Simulation summary

Rh self-interstitial diffusion along a grain boundary in CsCl-type RhAl (Σ3 symmetric tilt, plane (112), axis [1-10]) by r²SCAN (remark: not checked against measurements) -> segregation energy of the defect from the RhAl lattice interior (negative = trapped at the boundary) -2.41 eV